First-principles data

At the r2SCAN+rVV10 level, a surface Al atom (bonded to 6 Ru and 2 Al, and to F of the adsorbate; 0.1 Å above the adsorbate-free surface's top heavy atom; one of 2 alike) beside reacted XeF2 (split into Xe (on Ru), F (on Al) and F (on Al and Ru)) on clean RuAl(110) surface (adsorption density 1.00 nm⁻²) (remark: other products may be lower) shows a smallest bond length d(Al–Ru) of 2.51 Å, an Al-Ru bond length (max) of 2.74 Å, a minimum bond distance r_min(Al–Al) of 2.88 Å, a d_max(Al–Al) of 3.01 Å and an Al–F bond length to the adsorbate of 1.76 Å.